Q: What does r²SCAN give for Lu8MnGe3O20 in P1 (remark: the magnetic order is undecided)?
A: The maximum magnetic moment on an individual atom is 2.25 μ_B, the saturation magnetisation μ_0M_s is 0.08 T and the energy advantage of parallel spin alignment over the best alternative arrangement is 0.0 meV per magnetic atom.